Computed values

| Compound | Case | Theory | Remark | log₁₀ of the equilibrium fractional surface coverage of the undissociated molecule at 250 °C, reactions excluded |
|---|---|---|---|---|
| amorphous SiO2 with 4.1 OH per nm² | bis(ethylcyclopentadienyl)ruthenium adsorbed on a full inhibitor layer of dichlorodimethylsilane (bound by SiMe2Cl2 + H* → SiC2H6Cl* + HCl; 2.8 per nm²), less one molecule per cell,, 1.45 nm² cell, gas at 10 Pa | transition-state theory on ωB97M-V//r2SCAN+rVV10 | not checked against measurements; one patch of a glass that a learned potential made; the slab has a lower form; with estimated vibrations | -5.7 |